Computed values

substitutional Ga on an Hf site near the amorphous HfO2/amorphous InGa3Zn2O8 interface, at a depth of 6.1 Å in amorphous HfO2 from interface 1, 7-fold coordinated by O by HSE06 (remark: one site in one model; includes a wider rearrangement of the stack; involves a charge at which the stack's own anions bond to each other; this method missed its lab check) → defect level (+2/+1) above E_V of a-InGa3Zn2O8 1.45 eV, trap depth below the conduction band of amorphous InGa3Zn2O8, +2/+1 transition 1.41 eV, defect level (+2/+1) above E_V of a-HfO2 0.93 eV, trap depth below the conduction band of amorphous HfO2, +2/+1 transition 4.62 eV, defect level (+1/-1) above E_V of a-InGa3Zn2O8 1.80 eV, trap depth below the conduction band of amorphous InGa3Zn2O8, +1/-1 transition 1.06 eV